| formula | symmetry | system | functional | remark | net moment [μB per atom] |
|---|---|---|---|---|---|
| K2MnCl4Br2 | I4/mmm | - | WC | - | 0.33 |
| Co3FeSi2 | C2/m, no. 12 | under 2.5 GPa | HSE06 hybrid DFT | doubtful | 1.17 |
| ZnV2CrN | P4/mmm, no. 123 | - | r2SCAN meta-GGA | doubtful | 0.10 |
| CsUTiTe5 | Pmma | - | BEEF-vdW | - | 0.24 |
| AgFe8 | I4/mmm, no. 139 | - | MVS | - | 2.44 |
| Au2Cr | I4/mmm, no. 139 | ε_[001] = +2.4%, uniaxial | DFT-LDA | - | 0.00 |
| Ti2OF5 | Imm2 | - | GGA-PBEsol | - | 0.12 |
| NiSr2SeO6 | I4/m, no. 87 | - | GGA-PBEsol | not the ground state | 0.20 |